Computed values

r²SCAN predicts that Co₂Al₃ (No. 164) (-1% biaxial strain in the (11-20) plane) has a DOS within ~0.2 eV of E_F of 0.744 states/eV per atom, a strain energy of 2.734 meV atom⁻¹ and a half-trace of the in-plane stress tensor (compression negative) of -3.301 GPa.

r2SCAN+rVV10 gives TiNi (R-3m) a DOS within ~0.2 eV of E_F of 1.007 states/eV per atom, a Fermi-surface average of v_F of 2.114 10⁵ m/s and a ΔE relative to P4/nmm of 214.4 meV atom⁻¹.

r²SCAN gives NbAl₆ (No. 12) (+1.6% uniaxial strain along [001]) a DOS within ~0.2 eV of E_F of 0.450 states/eV per atom, a strain energy of 2.339 meV atom⁻¹ and a uniaxial stress σ (positive in tension) of 2.953 GPa.

rev-vdW-DF2 gives Ag3Pd3InSb (Imm2) (+1.2% biaxial strain in the (010) plane) a DOS within ~0.2 eV of E_F of 0.378 states/eV per atom.